Simulation summary

| compound | case | method | remark | result |
|---|---|---|---|---|
| Langmuir–Hinshelwood step acac(a) + N₂H₄(a) → Hacac(a) + NH₂NH(a) over Ir(100) | Hacac: acetylacetone (enol), acac: acetylacetonate | harmonic transition-state theory on RPBE//rev-vdW-DF2 | the barrier may be too low, as DFT didn't follow the whole path | log10 of the forward rate constant in s⁻¹ (200 °C, per site at unit coverages) 7.2; log10 of the forward rate constant in s⁻¹ (300 °C, per site at unit coverages) 8.3; log10 of the forward rate constant in s⁻¹ (400 °C, per site at unit coverages) 9.1; log10 of the backward rate constant in s⁻¹ (300 °C, per site at unit coverages) 8.1 |
| dissociation of adsorbed Si₂H₆ into 2 adsorbed SiH₃ on Rh(211) at a Cl precoverage of 5.6 nm⁻² | slab area 1.07 × 10⁻¹⁴ cm² per cell | harmonic transition-state theory on rev-vdW-DF2 | this method missed its lab check on clean surfaces' barriers; an adsorbed state may be short-lived; only a state on top of the layer, and a chemisorbed one may have been missed; it may split as it lands; the path may rise further; only an estimate, as no saddle converged | log10 of the forward rate constant in s⁻¹ (200 °C) 11.6; log10 of the forward rate constant in s⁻¹ (300 °C) 11.4; log10 of the forward rate constant in s⁻¹ (400 °C) 11.3 |